Calculated properties

DFT (r2SCAN) predicts that tetragonal Sn3Sr4O10 [I4/mmm] has an occupation n_5s per Sn atom of 0.6, a centroid of the occupied Sn 5s PDOS (E_VBM = 0) of -6.70 eV, an occupation n_5p per Sn atom of 0.9, a centroid of the occupied Sn 5p PDOS (E_VBM = 0) of -3.84 eV, an occupation n_2p per O atom of 5.2 and a centroid of the occupied O 2p PDOS (E_VBM = 0) of -1.77 eV.